Simulation summary

## Cs2Ca2H2Cl3F (space group Cmcm)
hybrid DFT (HSE06) results
energy relative to the Fmmm order: -1.922 meV/atom

## TiZr3Pt4 (space group Pmmm)
PET-OMat-S (machine-learned potential) results
remark: without LO-TO splitting
highest zone-center phonon: 238 cm-1